Calculated properties

Sc$_{4}$C$_{2}$SbSe in P$\bar{6}$m2 was studied in DFT-r2SCAN, where its resistivity times mean free path along worst axis equals 321 ×10⁻¹⁶ Ω m².
Within DFT-r2SCAN, Al$_{2}$GaCu$_{8}$ in C2/m is found to have an interband ε2 (3 eV) of 11 and an interband ε2 (5 eV) of 7.1.